{"formula": "ordered Sn0.8Ge0.2S0.8Se0.2", "sg": "#8", "case": "neutral Ge_i center, 30-atom simulation cell, with respect to the elemental phases", "xc": "LDA", "remark": "doubtful: it includes the strain energy of another functional's geometry", "E_form [eV]": 1.73}
{"formula": "Y3AuAl3Si2", "sg": "P-62m", "case": "(10-10) surface, 12.0 Å film", "xc": "r2SCAN", "surface energy γ [J/m²]": 1.12}